First-principles data

[PBE+D3(BJ)] MoSeTe (space group P-3m1), two-dimensional (2D) nanosheet, 2-layer: mean nearest-neighbour distance = 2.599 Å, out-of-plane distance between the outermost atoms = 10.27 Å, mean layer spacing = 6.850 Å
[GGA-PBEsol] CaAl2Si2 (space group P-3m1), (11-20) surface, 4.1 Å film: mean nearest-neighbour distance = 2.557 Å, height difference between the highest and lowest nuclei in the film = 2.432 Å, smallest interatomic separation = 2.459 Å
[rVV10] SnPtSe4 (space group P2/m), two-dimensional (2D) nanosheet, 2-layer: mean nearest-neighbour distance = 2.604 Å, out-of-plane distance between the outermost atoms = 8.682 Å, mean layer spacing = 5.620 Å
[GGA-PBEsol] Al5InN6 (space group C2/m), (010)-oriented surface, 4.4 Å thick: mean nearest-neighbour distance = 2.028 Å, height difference between the highest and lowest nuclei in the film = 2.999 Å, smallest interatomic separation = 1.960 Å
[GGA-PBE] La4N2Se3 (space group Pnnm), (100) surface, 14.4 Å film: mean nearest-neighbour distance = 2.547 Å, height difference between the highest and lowest nuclei in the film = 13.89 Å, smallest interatomic separation = 2.261 Å
[GGA-PBEsol] CsCl-type cesium iodide (space group Pm-3m), (110)-oriented surface, 15.9 Å thick: mean nearest-neighbour distance = 3.874 Å, height difference between the highest and lowest nuclei in the film = 12.75 Å, smallest interatomic separation = 3.845 Å
[GGA-PBE] CsMoFeP2 (space group I-4m2), (100)-oriented surface, 5.9 Å thick: mean nearest-neighbour distance = 2.553 Å, height difference between the highest and lowest nuclei in the film = 4.524 Å, smallest interatomic separation = 2.226 Å
[GGA-PBEsol] RuIr (space group P4/mmm), (110)-oriented surface, 5.7 Å thick: mean nearest-neighbour distance = 2.622 Å, height difference between the highest and lowest nuclei in the film = 3.653 Å, smallest interatomic separation = 2.616 Å
[PBE+D3(BJ)] Bi3SbTe6 (space group Cm), sheet, 1 layer: mean nearest-neighbour distance = 3.051 Å, out-of-plane distance between the outermost atoms = 7.555 Å, length of lattice vector a = 4.312 Å, cell length b = 7.479 Å
[GGA-PBEsol] lautite (CuAsS) (space group Pnma), (010)-oriented surface, 5.6 Å thick: mean nearest-neighbour distance = 2.192 Å, height difference between the highest and lowest nuclei in the film = 4.059 Å, smallest interatomic separation = 2.139 Å
[GGA-PBE] zinc-blende cadmium(II) sulfide, (110)-oriented surface, 10.4 Å thick: mean nearest-neighbour distance = 2.515 Å, height difference between the highest and lowest nuclei in the film = 8.653 Å, smallest interatomic separation = 2.475 Å
[GGA-PBE] Sc4SeS5, sheet: mean nearest-neighbour distance = 2.498 Å, out-of-plane distance between the outermost atoms = 6.298 Å, length of lattice vector a = 3.534 Å, cell length b = 13.88 Å, mean interatomic distance between sulfur and its 3 nearest neighbouring atoms = 2.567 Å